ωB97M-V/SMD//B3LYP-D4 gives the reaction of H2SO4 with Ge(OH)3–OSiH3 (model compound for oxidized SiGe) that cleaves the Ge–O linkage in aqueous solution (reactants plus 3 explicit H2O, preformed etchant complex conc. 1 M, associative mechanism) (remark: this method missed its lab check) a ΔE_elec of the adduct intermediate Int3 vs. separated reactants of -49.7 kJ mol⁻¹, an electronic energy of the fourth saddle point (Ge–O dissociation step) relative to the separated-reactant asymptote of -24.8 kJ mol⁻¹ and an electronic energy ΔE of the product complex referenced to the free reactants of -34.2 kJ mol⁻¹.

ωB97M-V/SMD//B3LYP-D4 predicts that the aqueous cleavage of the Si-O bond of SiF3-OSi(CH3)3 (a cluster model of a silylated oxide or low-k film) by water (3 further explicit waters, in pure water, associative path) (remark: this method missed its lab check) has a ΔE_elec of the adduct intermediate Int3 vs. separated reactants of -28.0 kJ mol⁻¹, an electronic energy of the fourth saddle point (Si–O dissociation step) relative to the separated-reactant asymptote of -14.1 kJ mol⁻¹ and an electronic energy ΔE of the product complex referenced to the free reactants of -27.9 kJ mol⁻¹.